Simulation summary

Calculations on a defect pair of oxygen at an interstitial site and selenium at a substitutional site in elemental silicon-I (charge +1, Cs symmetry, local vibrational mode: the 2nd highest of 2, mostly of atoms other than the defect's O) with r²SCAN yield a wave number within the harmonic approximation of 637 cm^-1, a harmonic mode frequency ω (64-site supercell, Brillouin zone sampled at one point) of 646 cm^-1 and a harmonic wavenumber after ¹⁶O → ¹⁸O isotopic substitution of the defect's oxygen of 634 cm^-1.

Calculations on the band of the bend of OH bonded to Hf (mixed with the torsion of OH bonded to Hf; the higher in wavenumber of 2 such; one mode per cell) at the reacting site after the step Mo(CO)6 → Mo(CO)5* + CO on hydroxylated monoclinic HfO2(-111), with 2.3 terminal OH and 2.3 bridging OH per nm² (1.3 nm² cell) with GGA-PBEsol (remark: such values missed their lab check in r2SCAN+rVV10; the product may have lower forms) yield a wave number (harmonic) of 757 cm^-1.

Calculations on the band of the O-H stretch of OH bonded to Hf (the lower in wavenumber of 2 such; one mode per cell) at the reacting site after the step Hf-O-H* + SiH3(NiPr2) → Hf-O-SiH3* + HNiPr2 (earlier: HfCl4 binds at O-H and loses Cl as HCl, then H2O replaces the grafted group's Cl with OH, releasing HCl (three times)) on hydroxylated α-cristobalite SiO2(101) (single silanols, 4.9 OH/nm²) (in-plane cell area of 1.6 nm²) with rev-vdW-DF2 (remark: such values missed their lab check in r2SCAN+rVV10; the product may have lower forms) yield a wave number (harmonic) of 3689 cm^-1.

With r2SCAN+rVV10, we obtain for the band of the C-C stretch of CH bonded to two C (the higher in wavenumber of 2 such; one mode per cell) at the reacting site after the step O-H* + Hf(MeCp)2Me(OMe) → O-Hf(MeCp)2(OMe)* + CH4 on (0001)-oriented α-Al2O3 with a hydroxylated surface (15.3 bridging OH sites/nm²) (in-plane cell area of 1.4 nm²) (remark: such values missed their lab check in r2SCAN+rVV10; the product may have lower forms) a wave number (harmonic) of 1547 cm^-1 and an ω_harm (D in place of H) of 1500 cm^-1.

Calculations on the band of the bend of NH bonded to two Si (the higher in wavenumber of 2 such; 3 modes per cell) at the reacting site after the step N-H* + SiH2I2 → N-SiH2I* + HI on β-Si3N4(0001) with 6.0 NH2 and 6.0 NH per nm² (1.5 nm² cell) with rev-vdW-DF2 (remark: such values missed their lab check in r2SCAN+rVV10; the product may have lower forms) yield an intensity-weighted mean harmonic frequency of 1175 cm^-1.

With rev-vdW-DF2, we obtain for the band of the twist of SiH2 bonded to two Ge (one mode per cell) at the reacting site before the step Cl* + H* → HCl(g) (with both atoms from the first of two neighbouring top atoms that aren't dimerised (SiH-Cl and SiH-H); each site atom also has an outer H) on otherwise H-covered Ge(001)-2×1, with its top layer of Si (2.6 nm² cell) a wave number (harmonic) of 566 cm^-1.